At the HSE06 (partly with r²SCAN force constants) + T-matrix and Boltzmann transport level, an interstitial Fe atom (Fe$_\text{i}$) in monoclinic gallium sesquioxide (charge +3, 5 unpaired electrons, no free-carrier scattering, averaged over directions) (remark: the same calculation in r2SCAN missed its lab check on dopants that give free carriers; the defect's scattering is probably a little low; leaves out scattering by the defect's spin or reorientation; rough, as a distortion around the defect is nearly unstable) shows a defect density required to reduce the lattice thermal conductivity by 10% at 300 K of 1.6e+19 per cm³ and a defect density required to reduce the lattice thermal conductivity by 50% at 300 K of 2.5e+20 per cm³.
According to HSE06 (partly with r²SCAN force constants) + T-matrix and Boltzmann transport, P on O's site in monoclinic HfO2 (space group P21/c) (threefold O site, charge +1, P relaxed off the site, like an interstitial beside a vacancy, no free-carrier scattering, averaged over directions) (remark: the same calculation in r2SCAN missed its lab check on dopants that give free carriers; the defect's scattering is probably a little low; the host's anharmonic force constants fit less well than usual) has a defect density required to reduce the lattice thermal conductivity by 10% at 300 K of 3.4e+19 per cm³ and a defect density required to reduce the lattice thermal conductivity by 50% at 300 K of 5.2e+20 per cm³.
According to PBEsol (partly with r²SCAN force constants) + T-matrix and Boltzmann transport, an interstitial As atom (As$_\text{i}$) in 4H-carborundum (4H polytype, neutral, 1 unpaired electron, averaged over directions) (remark: the same calculation in r2SCAN missed its lab check; leaves out scattering by the defect's spin or reorientation; from a small supercell, whose images affect the defect strongly; rough, as a distortion around the defect is nearly unstable) has a defect density required to reduce the lattice thermal conductivity by 10% at 300 K of 9.8e+17 per cm³ and a defect density required to reduce the lattice thermal conductivity by 50% at 300 K of 2.3e+19 per cm³.
At the PBEsol (partly with r²SCAN force constants) + T-matrix and Boltzmann transport level, As on Zn's site in ZnInGaO4 (space group R3m) (ordered model, charge +3, no free-carrier scattering, averaged over directions) (remark: the same calculation in r2SCAN missed its lab check on dopants that give free carriers; the defect's scattering is probably a little low; the real, disordered material conducts heat much less well) shows a defect density required to reduce the lattice thermal conductivity by 50% at 300 K of 4.6e+20 per cm³.